| crystal | space group | system | theory | remark | result |
|---|---|---|---|---|---|
| wurtzite GaN | P63mc | Cr on Ga's site, net spin 2 μB at charge +1 and 3 μB at charge 0 | r2SCAN | such values missed their lab check | emission linewidth at 0 K for hole capture by the 0 charge state 0.46 eV |
| SiCl4 adsorbed on fluorinated monoclinic HfO2(-111), with 18.3 F per nm² | - | coverage 0.76 per nm², intact | rev-vdW-DF2//r²SCAN+rVV10 | not checked against measurements; the surface is metastable, as it has a lower form | adsorbate binding energy Eb (more negative = stronger binding) -0.35 eV |
| clean TiN (100) facet | - | reaction MoOF4 → MoOF3* + F* at a full inhibitor layer of aniline (bound by aniline → C6H6N* + ½ H2; 4.5 per nm²), simulation cell cross-section 1.78 nm² | optB88-vdW//r²SCAN+rVV10 | not checked against measurements; other bonds change too; the inhibitors move aside, over an unknown barrier | E(adsorbed products) − E(separated reactants) -3.04 eV |
| the gas-phase reaction SeHI → Se + HI | - | - | ωB97M-V//PBE0-D3(BJ) | not checked against measurements; the products need a change of spin | one-step enthalpic barrier at 298 K 219.2 kJ mol⁻¹; one-step free-energy barrier, ΔG‡, at T = 298 K and p = 1 bar 218 kJ mol⁻¹; one-step free-energy barrier, ΔG‡, at T = 500 K and p = 1 bar 217 kJ mol⁻¹; one-step free-energy barrier, ΔG‡, at T = 700 K and p = 1 bar 217 kJ mol⁻¹ |
| Al(OMe)3 adsorbed on bare Cu(111) | - | 1.14 intact molecules per nm² | r²SCAN+rVV10 | - | min. d(Al–Cu), adsorbate Al to surface Cu 2.46 Å; min. d(O–Cu), adsorbate O to surface Cu 2.06 Å; largest-magnitude change in Al-O bond length on adsorption (signed) 0.093 Å; largest-magnitude change in C-O bond length on adsorption (signed) 0.017 Å; largest-magnitude change in C-H bond length on adsorption (signed) 0.010 Å |
| rearranged form of amorphous InGaZnO4 with OH, after replacing 3.4 OH per nm² by Cl | - | reaction OH(surface) + HCl(g) → Cl(surface) + H2O(g), 1.16 nm² cell | r²SCAN+rVV10 | not checked against measurements; a rebuilt layer, which a real surface needn't reach; one patch of a glass that a learned potential made | average ΔE of reaction over the coverage range from zero to the present coverage -0.66 eV; interval-averaged reaction energy (coverage from 1.7/nm² to the current coverage) -0.52 eV |
| bare Mo(110) | - | reaction C5H13O2Si* → C3H7* + C2H6O2Si* at a full inhibitor layer of trimethoxy(propyl)silane (bound by Si(nPr)(OMe)3 → SiC5H13O2* + CH2O* + ½ H2; 2.0 per nm²), 1.54 nm² cell | transition-state theory on optB88-vdW//r²SCAN+rVV10 | r2SCAN+rVV10 missed its lab check on layers' densities and losses; a higher saddle may lie on the way; other bonds change too; the products may lie far above their lowest places | log10(k_−1/s⁻¹) for the reverse step at 250 °C 8.5 |
| RhSi (rhodium silicide) | Pnma | freestanding 0.31 nm thick membrane with (010) surface orientation, made, 2-layer slab at 300 K, current in the [100] direction | PBEsol + non-self-consistent spin-orbit coupling on rescaled r²SCAN geometries | not checked against measurements; very sensitive to the Fermi level | ballistic conductance per unit width for a Fermi level shift of -0.2 eV 2.54 G₀/nm; ballistic conductance per unit width for a Fermi level shift of -0.1 eV 2.41 G₀/nm; ballistic conductance per unit width for a Fermi level shift of +0.1 eV 1.65 G₀/nm; ballistic conductance per unit width for a Fermi level shift of +0.2 eV 2.22 G₀/nm |
| 2H-molybdenum(IV) sulfide | P6_3/mmc | Fe_Mo defect | r²SCAN+rVV10 | - | number of unpaired electrons per defect of charge +1 1; number of unpaired electrons per defect of charge -1 3; number of unpaired electrons per defect of charge -2 4; on-site magnetic moment of Fe in the +1 charge state, integrated over the PAW sphere 0.95 μ_B; on-site magnetic moment of Fe in the -1 charge state, integrated over the PAW sphere 2.38 μ_B; on-site magnetic moment of Fe in the -2 charge state, integrated over the PAW sphere 2.76 μ_B |
| Ru | P63/mmc | Mn on Ru's site at the top of the slip by 1/3[-12-10] on (10-10) | r2SCAN | not checked against measurements | E_seg at the site nearest the fault plane, negative for binding -0.266 eV; E_seg at the most stable site near the fault, negative for binding -0.297 eV |
| B4Nb3 | Immm | crystal structure from r²SCAN, cell edges a, b, c in order of increasing length | HSE06 | - | ballistic conductance per unit area across the (111) plane 0.720 ×10¹⁵ S/m² |
| gaseous Ir(hfac)(CO)2 | - | hfac: hexafluoroacetylacetonato | ωB97M-V//PBE0-D3(BJ) | - | ground-state spin multiplicity, M = 2S + 1 1 |
| amorphous In-Ga-Zn-O (In:Ga:Zn = 4:2:3) | - | O atom (bonded to 1 Ga and 3 Zn at 1.93 to 2.09 Å), quenched sample no. 1, free of defects | r2SCAN | such values missed their lab check; a learned potential made the glass | NQCC C_Q for ¹⁷O 4.33 MHz; EFG asymmetry parameter η 0.75 |
| *SiIOCH(CH2N(CH3)2)(CH3) dissociation to *dmap + *SiI on the Si termination of NiSi2(111) | - | dmap: 1-dimethylamino-2-propoxide | optB88-vdW//rev-vdW-DF2 | not checked against measurements | reaction energy for separately adsorbed reactants and products -0.31 eV |
| second intermediate in the aqueous cleavage of the In-O bond of In(OH)2(H2O)-OIn(OH)2(H2O) (a cluster model of In2O3) by HO2⁻ (keeping its O-O bond) | - | 3 further explicit waters, etchant at 1 mol/L, a path on which the metal first binds the new group; at this point: with the bond whole and a new group other than water on the metal | ωB97M-V/SMD//B3LYP-D4 | - | In(central)–O(leaving) Wiberg index 0.39; intrinsic atomic orbital (IAO) charge on the In center 1.56 e; charge of the departing O atom in the intrinsic atomic orbital basis -0.92 e |
| MoO2(HCl)(NH2)Cl* → MoO2(NH2)Cl* + HCl* on the Mo/N-terminated β-Mo2N(001) surface | - | - | optB88-vdW//rev-vdW-DF2 | this method puts whole depositions too far uphill | reaction energy for separately adsorbed reactants and products -0.13 eV |
| α-quartz SiO2(0001) with 9.7 geminal silanols per nm² | - | etch step (*O)2SiF2 + COF2(g) → (*O)SiF3 + *OCOF (COF2 breaking the Si-O back bond), 1.44 nm² cell | r²SCAN+rVV10 | charges from the smooth valence density | sum of the Bader charges of the atoms from the gas phase (products adsorbed) -0.27 e |
| isolated system of one neutral cobalt atom and one neutral tellurium atom | - | lowest electronic state found, unrestricted calculation | scalar-relativistic r²SCAN | spin-contaminated, so the true ground state's may differ | 2M_S at R = 0.35 Å 1 |
| the reaction SiHCl3* → SiHCl2* + Cl* on Ru/Si-terminated CsCl-type RuSi(110) | - | - | harmonic transition-state theory on optB88-vdW//rev-vdW-DF2 | the same calculation in rev-vdW-DF2 missed its lab check on barriers; it probably has a faster way to split; DFT didn't follow the whole path | log₁₀ of the forward rate constant kf (s⁻¹) at 200 °C 5.3; log₁₀ of the forward rate constant kf (s⁻¹) at 300 °C 6.5; log₁₀ of the forward rate constant kf (s⁻¹) at 400 °C 7.4; lg(k_rev/s⁻¹) at 300 °C, site-normalised, unit coverages -1.5; log₁₀ of the surface reaction probability per collision from the gas phase at 300 °C -6.1 |
| β-Si3N4(0001) (F: 6.0 nm⁻², NH: 6.0 nm⁻²) | - | etch step (*N)2SiF2 + HF(g) → (*N)SiF3 + *NH (HF breaking the Si-N back bond; once the site has reacted with 1 HF; the site also has a dative bond to *NH2), supercell cross-section 1.50 nm² | HSE06-D3(BJ)//r²SCAN+rVV10 | r2SCAN+rVV10 missed its lab check on barriers; other bonds change too | ΔE‡_rev 2.23 eV |
| t-phase (P42/nmc) Hf0.25Zr0.75O2 with an uncompensated O-vacancy concentration of 4.69% of O sites | - | cell and ions relaxed to zero stress, single Zr24Hf8O61 SQS cell | r²SCAN+rVV10 | - | mean atomic charge of Hf from Bader analysis 2.73 e; mean atomic charge of Zr from Bader analysis 2.55 e; mean atomic charge of O from Bader analysis -1.36 e |
| amorphous silicon oxyfluoride (SiOF) whose F atomic fraction is 7% (represented by Si36F8O68) | - | one Ne atom | r²SCAN on r²SCAN+rVV10 geometries | not checked against measurements; the glass is a bond-switching model | solution energy at the most stable site (relative to the free gas, negative if bound, median of 5 cells) -0.06 eV |
| clean, 2×1-reconstructed (001) face of silicon | - | band of the bend of GeH bonded to three Si (2 modes per cell) at the reacting site after the step AsH3(g) → AsH2* + H* (at neighbouring atoms of two dimers in one row (bare Si and bare Ge)), supercell cross-section 2.4 nm² | PBEsol | the product may have lower forms | mean harmonic wavenumber weighted by IR intensity 526 cm⁻¹ |
| O-deficient orthorhombic Pca2_1 ZrO2 with uncompensated vacancies on 1.56% of the O sites | - | (001)-oriented layer strained +2% along both in-plane axes, Zr32O63 cell | r²SCAN+rVV10 | not checked against measurements | theoretical Eg (counting any defect levels) 1.60 eV |